Within r2SCAN meta-GGA, Fe substituting for Ni in PtNiCuAl [Pmmm] (1 in 8) is found to have a mean density of states in a window of roughly ±0.4 eV centred on E$_F$ of 0.347 states/eV per atom, a spin polarization near the Fermi level of -18.82 %, a total spin moment m$_s$ of the cell of 2.709 μ_B and a highest spin magnetic moment among all atomic sites of 2.885 μ_B.
Within N12, ordered Co$_2$HfSi$_{1.5}$Ge$_{0.5}$ [Amm2] is found to have a mean density of states in a window of roughly ±0.4 eV centred on E$_F$ of 0.595 states/eV per atom and a mixing enthalpy with respect to I4/mmm Co$_2$HfSi$_2$ and I4/mmm Co$_2$HfGe$_2$ of 0.807 meV per atom.
Within DFT (PBEsol), Ba$_2$MgAg$_3$Zn$_4$ [P-4m2] is found to have a mean density of states in a window of roughly ±0.4 eV centred on E$_F$ of 0.566 states/eV per atom.
Within DFT (PBEsol), an Au$_\text{Cu}$ center (next to 8 Al, 4 Cu and 2 Ni) in PtNi$_2$Cu$_3$Al$_6$ [Fmm2] (substitution level 1/6) is found to have a mean density of states in a window of roughly ±0.4 eV centred on E$_F$ of 0.246 states/eV per atom.
Within DFT-LDA, MgFeNi2C [P4/mmm, no. 123] is found to have a mean density of states in a window of roughly ±0.4 eV centred on E$_F$ of 0.873 states/eV per atom and a highest spin magnetic moment among all atomic sites of 0.000 μ_B.
Within vdW-DF3-opt1, La$_2$Ir$_3$Ga [R-3m] is found to have a mean density of states in a window of roughly ±0.4 eV centred on E$_F$ of 0.541 states/eV per atom.
Within HSE06 hybrid DFT, Ti$_3$Ir [Fm-3m] is found to have a mean density of states in a window of roughly ±0.4 eV centred on E$_F$ of 1.183 states/eV per atom.
A neutral Ir vacancy in IrCu7 [Fm-3m] (32-atom cell) was studied in SOGGA, where its mean density of states in a window of roughly ±0.4 eV centred on E$_F$ equals 0.495 states/eV per atom.
A neutral Ru vacancy in Ru2GaP [P4/mmm] (32-atom cell) was studied in r2SCAN+SOC (remark: doubtful: the average over energy may be far from the value at the Fermi level itself, and can even change the other way), where its mean density of states in a window of roughly ±0.4 eV centred on E$_F$ equals 0.296 states/eV per atom.
Within DFT (PBEsol), a Va$_\text{V}^{0}$ center in TiVAl$_2$ [P4/mmm] (36-atom host supercell) is found to have a mean density of states in a window of roughly ±0.4 eV centred on E$_F$ of 0.788 states/eV per atom.
Within r2SCAN+SOC, a Hf$_\text{Zr}$ center (15-fold site) in Zr$_3$AlS [Cmcm] (substitution level 1/18) is found to have a mean density of states in a window of roughly ±0.4 eV centred on E$_F$ of 0.631 states/eV per atom.
An As$_\text{Si}$ center in Au$_2$Si [Fm-3m] (substitution level 1/16) was studied in DFT-LDA, where its mean density of states in a window of roughly ±0.4 eV centred on E$_F$ equals 0.366 states/eV per atom.
A Ca$_\text{Sr}$ center in SrNiCuGa [R3m] (substitution level 1/8) was studied in r2SCAN meta-GGA, where its mean density of states in a window of roughly ±0.4 eV centred on E$_F$ equals 0.505 states/eV per atom.
Within mBEEF, TiRh$_2$Al [I4/mmm] is found to have a mean density of states in a window of roughly ±0.4 eV centred on E$_F$ of 0.361 states/eV per atom.
Within HSE06 hybrid DFT, a Ge$_\text{Ga}$ center in HfTaGaC [P-3m1] (substitution level 1/8) is found to have a mean density of states in a window of roughly ±0.4 eV centred on E$_F$ of 0.257 states/eV per atom.
Within optPBE-vdW, a Zr$_\text{Hf}$ center (site 2 of 4) in ordered HfS$_{0.75}$SeTe$_{0.25}$ [P3m1] (dopant: Zr, 6.25%) (remark: doubtful: the k-mesh, or the interpolation on it, may be too coarse) is found to have a mean density of states in a window of roughly ±0.4 eV centred on E$_F$ of 0.176 states/eV per atom.
A Sn$_\text{Al}$ center in Pt$_2$CuAl [I4/mmm] (substitution level 1/8) was studied in AM05, where its mean density of states in a window of roughly ±0.4 eV centred on E$_F$ equals 0.253 states/eV per atom.
NiCu6Zn [P4/mmm] was studied in BLYP, where its mean density of states in a window of roughly ±0.4 eV centred on E$_F$ equals 0.348 states/eV per atom.
Within DFT (PBEsol), a Va$_\text{Al}^{0}$ center (6-fold site) in Sr$_5$Al$_5$Sn [P-6m2] (44-atom host supercell) is found to have a mean density of states in a window of roughly ±0.4 eV centred on E$_F$ of 0.408 states/eV per atom.
Within r2SCAN meta-GGA, an I$_\text{Te}$ center (site 2 of 3) in PtPd$_2$Te$_6$ [P-3m1] (substitution level 1/24) is found to have a mean density of states in a window of roughly ±0.4 eV centred on E$_F$ of 0.446 states/eV per atom.
Within BEEF-vdW, a Va$_\text{Cr}^{0}$ center (6-fold site) in Cr$_3$GaC$_2$ [P6$_3$/mmc] (48-atom host supercell) is found to have a mean density of states in a window of roughly ±0.4 eV centred on E$_F$ of 0.805 states/eV per atom, a spin polarization near the Fermi level of 30.01 %, a total spin moment m$_s$ of the cell of 25.98 μ_B and a highest spin magnetic moment among all atomic sites of 1.658 μ_B.
Within r2SCAN+D3(BJ)-ATM, ZrRu2Si2 [I4/mmm] is found to have a mean density of states in a window of roughly ±0.4 eV centred on E$_F$ of 0.395 states/eV per atom.
Ni$_3$Ag$_6$Sb$_2$ [C2/m] was studied in r2SCAN meta-GGA, where its mean density of states in a window of roughly ±0.4 eV centred on E$_F$ equals 0.490 states/eV per atom.
Within r2SCAN meta-GGA, a Zn$_\text{In}$ center in Fe$_7$InN$_2$ [Fm-3m] (substitution level 1/4) is found to have a mean density of states in a window of roughly ±0.4 eV centred on E$_F$ of 0.654 states/eV per atom, a spin polarization near the Fermi level of -74.74 % and a highest spin magnetic moment among all atomic sites of 3.171 μ_B.